Calculated properties

Crystal  Case  Functional  Remark  (+1/-1) charge transition level above the VBM of amorphous InGaZn<sub>4</sub>O<sub>7</sub> [eV]  E<sub>C</sub> − E<sub>t</sub> (+1/-1, a-InGaZn<sub>4</sub>O<sub>7</sub>) [eV]  (+1/-1) charge transition level above the VBM of amorphous HfO<sub>2</sub> [eV]  E<sub>C</sub> − E<sub>t</sub> (+1/-1, a-HfO<sub>2</sub>) [eV]
Ga on Hf's site near the interface of amorphous HfO2 on amorphous InGaZn4O7  6.0 Å into the amorphous HfO2 from interface 2, at a site bonded to 6 O  HSE06  one site in one model; involves a charge at which the stack's own anions bond to each other; this method missed its lab check  1.76  0.71  1.61  3.95